Simulation summary

rhombohedral Ga2NP (R3m) was studied in DFT-PBE, where its E_form equals -0.20 eV atom⁻¹.

Within PET-OMat-S (machine-learned potential), monoclinic Al4SbPAs2 (Pm) (-3% biaxial strain in the (001) plane) (remark: without LO-TO splitting) is found to have a highest-frequency Γ mode without LO–TO splitting of 405 1/cm.

Within PET-OMat-S (machine-learned potential), cubic Ca6BiSiN2 (Fm-3m) is found to have an E_form of -0.84 eV atom⁻¹.

tetragonal CdMg2ZnTe4 (P-42m) was studied in HSE06@PBE, where its calculated lowest direct band-gap energy E_dir equals 2.350 eV.

Within PET-OMat-S (machine-learned potential), cubic FeCoMn2 (Fm-3m) is found to have a compression modulus of 147 GPa.

cubic WO3 (-1% biaxial strain in the (001) plane) was studied in GW (G₀W₀@PBE), where its calculated lowest direct band-gap energy E_dir equals 2.001 eV. Experimentally, unstrained WO3 (P21/c) has a smallest direct gap of 3.5 eV (direct optical gap, photoelectrochemical).

Within DFT-PBE, cubic YH3 (Pm-3m) is found to have a calculated lowest direct band-gap energy E_dir of 2.825 eV. When YH3 (hexagonal, P-3c1) is measured, the optical gap is 2.63 eV.

Within DFT-r2SCAN, monoclinic Bi4PO4I (C2/m) is found to have a CBM effective mass of 0.19 m₀.